{"formula": "monoclinic ZrO2", "case": "Cl_O–V_O pair, charge 0, spin 1/2, on the O site with 3 Zr at a mean 2.09 Å and the O site with 3 Zr at a mean 2.09 Å, about C1 symmetry, nucleus: Cl with 4 Zr at 2.42 to 3.11 Å and 2 O at 2.69 to 2.71 Å, part of the defect, 2.42 Å from the atom with the most spin", "xc": "r2SCAN on HSE06 geometries", "quadrupole coupling eQVzz/h of ³⁵Cl [MHz]": 10.9, "net spin on the atom (in its Voronoi cell) [electrons]": 0.034}
{"formula": "C substituting for O, with H added, near the a-HfO2/a-InGa3Zn2O8 interface", "case": "within non-crystalline HfO2, 0.1 Å from interface no. 1", "xc": "HISS", "remark": "one site in one model; includes a wider rearrangement of the stack; its depth differs with its charge; not checked against measurements", "binding energy (positive if bound) relative to a free H atom (charge +4 before and after) [eV]": 1.68, "binding energy (positive if bound) relative to a free H atom (charge +2 before and after) [eV]": 2.54, "binding energy (positive if bound) relative to a free H atom (charge +1 before and after) [eV]": 3.59, "binding energy (positive if bound) relative to a free H atom (Fermi level at the CBM of amorphous InGa3Zn2O8) [eV]": 2.30}
{"formula": "2H-WS2", "sg": "P63/mmc", "case": "vacancy of S next to a vacancy of W, 2H polytype, at the measured lattice, charge -2, atom: S with 2 W at 2.34 to 2.38 Å, 2.4 Å from the defect", "xc": "r2SCAN meta-GGA", "remark": "the ground state's spin is unsure", "Bader charge of S (ground state) [e]": -0.66, "change in the Bader charge of S (from the perfect crystal) [e]": 0.02}
{"formula": "zinc-blende SiGe", "sg": "F-43m", "case": "Ag on Si's site, an ordered alloy, charge -1, spin 1, about C3v symmetry, nucleus: Si with 4 Ge at 2.40 Å, 7.84 Å from the atom with the most spin, mean of 6 alike", "xc": "PBEsol on HSE06 geometries", "remark": "the ground state is unsure", "net spin on the atom (in its Voronoi cell) [electrons]": 0.019}
{"formula": "Si(001)-(2×1):H surface, apart from the reacting sites", "case": "reaction BH3(g) → BH2* + H* (dissociative adsorption) at the two atoms of one dimer (bare Si and bare Si), 2.36 nm² supercell", "xc": "r2SCAN+rVV10", "remark": "this method missed its lab check on barriers; a higher saddle may lie on the way; the saddle covers only a later part of the step; the saddle covers only part of the step", "reverse barrier [eV]": 0.05}
{"formula": "zinc-blende AlAs", "sg": "F-43m", "case": "interstitial H next to interstitial H, charge 0, nearly D2d symmetry, local vibrational mode: the 3rd highest of 3, mainly a rattling of the whole H2 molecule", "xc": "r2SCAN meta-GGA", "harmonic wavenumber [cm-1]": 547, "harmonic wavenumber (64-site cell, one k-point) [cm-1]": 526}
{"formula": "4H-SiC", "sg": "P6_3mc", "case": "vanadium atom occupying a Si lattice site paired with a Si vacancy, hexagonal and quasi-cubic Si sites, net spin 0 μB at charge +1 and 1 μB at charge 0, metastable configuration at charge +1", "xc": "r2SCAN meta-GGA", "remark": "the same atoms are lower as another defect; the spin is unsure; may be a broken-symmetry spin state; one charge would lose its carrier to a band", "mass-weighted displacement ΔQ between the charge states (+1/0) [amu^½ Å]": 0.58, "largest displacement of an atom between the charge states (+1/0) [Å]": 0.05}
{"formula": "SiH2I on Si-terminated TaSi2(10-12) with 7.9 preadsorbed CH3 per nm²", "case": "supercell area of 1.53 nm²", "xc": "optB88-vdW//rev-vdW-DF2", "remark": "the same calculation in rev-vdW-DF2 missed its lab check on clean surfaces; the surface itself rearranges; the layer rearranges into a higher form than its reference, and a lower one may exist; an adsorbed state may be short-lived; the layer has a lower arrangement that the search missed", "formation energy (against SiH4(g), HI(g) and H2(g)) [eV]": -0.94, "change in adsorption energy from the clean surface (positive if weaker) [eV]": 0.80}